Computed values

Crystal  Symmetry  Theory  Permittivity at 633 nm (ε1)  Permittivity at 633 nm (ε2)
La2Ag15In2  R-3m  DFT-r2SCAN  -12  11
hexagonal Ca₂MgIn₆  P6/mmm  DFT-r2SCAN  -17  22
hexagonal GdPdPtIn  P6₃mc  DFT-r2SCAN  -3.7  9.3
LaPt5Ge2  Immm  DFT-r2SCAN  0.69  22
monoclinic La₂NiGe  P2₁/m  DFT-r2SCAN  3.3  16
MoNiB2  P21/m  DFT-r2SCAN  4.8  25
Ca7Bi3N2  I4/mmm  r²SCAN+rVV10  6.7  0.49
orthorhombic La₃Tl₂Sn₅  Cmmm  DFT-r2SCAN  -9.1  21